Calculated properties

When free carriers (electrons) in AgSb(SO$_4$)$_2$ (R$\bar{3}$) is calculated with HSE06+SOC, the Seebeck coefficient at 900 K and a carrier concentration of 1e+18 cm⁻³ is -628 μV/K, the Seebeck coefficient at 900 K and a carrier concentration of 1e+19 cm⁻³ is -431 μV/K, the Seebeck coefficient at 900 K and a carrier concentration of 1e+20 cm⁻³ is -241 μV/K and the Seebeck coefficient at 900 K and a carrier concentration of 1e+21 cm⁻³ is -88 μV/K.